{"formula": "interstitial H near the interface of amorphous SiO2 on amorphous InGaZnO4 (model 2)", "case": "2.0 Å into the amorphous SiO2 from interface 2, bonded to 1 O at charge +1, bonded to 1 Ga + 1 In at charge -1", "xc": "HISS", "remark": "one site in one model; shallow levels aren't counted", "only stable charge state within the gap of amorphous InGaZnO4 [e]": 1}
{"formula": "oxygen-vacancy–fluorine complex near the interface of an amorphous Al2O3 film on amorphous InGaZnO4", "case": "0.7 Å into the amorphous InGaZnO4 from interface 2", "xc": "r²SCAN", "remark": "one site in one model; shallow levels aren't counted", "only stable charge state within the gap of amorphous InGaZnO4 [e]": 1}